Formula & Space group & System & Functional & Remark & Energy of substitution [eV] \\
\hline
Y$_3$Se$_2$ & P-3m1, no. 164 & $\mathrm{Te_{Se}}$ center, 1 out of 14 & r²SCAN & - & 1.22 \\
Ba$_2$Pd$_4$CuSn$_3$ & P-4m2, no. 115 & $\mathrm{Cs_{Ba}}$ center, 1 out of 8 & GGA-PBEsol & - & 2.35 \\
Ti5NbC3N3 & P3m1 & P substituting for N (site 3 of 3), 1 in 12 & BEEF-vdW & doubtful: it includes the strain energy of another functional's geometry & 3.07 \\
rock-salt PbSe & Fm-3m & Te substituting for Pb, 1 in 16 & r2SCAN+rVV10 & doubtful & 2.29 \\